DFT results

When an unsupported 5-cation-layer (111) slab cleaved from ferroelectric o-ZrO2 (Pca21) (c-axis polarization, NH-for-O substitution on both sides of the slab (4 per side, cell area 46 Å²)) is calculated with r2SCAN+rVV10 (remark: not checked against measurements), the mean QTAIM charge of the cations in cation plane 1 from the surface at the positive end of the polarization is 2.55 e, the mean QTAIM charge of the cations in cation plane 2 from the surface at the positive end of the polarization is 2.68 e, the mean QTAIM charge of the cations in cation plane 3 from the surface at the positive end of the polarization is 2.68 e, the mean QTAIM charge of the cations in cation plane 4 from the surface at the positive end of the polarization is 2.64 e and the mean QTAIM charge of the cations in cation plane 5 from the surface at the positive end of the polarization is 2.57 e.

We ran r2SCAN+rVV10 on an unsupported 8-cation-layer (001) slab cleaved from ferroelectric o-Hf0.5Zr0.5O2 (Pca21) (c-axis polarization, alternating hafnium and zirconium planes, uptake of 2 H2O per face, negative face gaining 1 H⁺ from the positive face, both per 26 Å² cell) (remark: not checked against measurements) and found that its mean QTAIM charge of the cations in cation plane 1 from the surface at the positive end of the polarization is 2.68 e, its mean QTAIM charge of the cations in cation plane 2 from the surface at the positive end of the polarization is 2.67 e, its mean QTAIM charge of the cations in cation plane 3 from the surface at the positive end of the polarization is 2.67 e, its mean QTAIM charge of the cations in cation plane 4 from the surface at the positive end of the polarization is 2.67 e, its mean QTAIM charge of the cations in cation plane 5 from the surface at the positive end of the polarization is 2.67 e and its mean QTAIM charge of the cations in cation plane 6 from the surface at the positive end of the polarization is 2.67 e.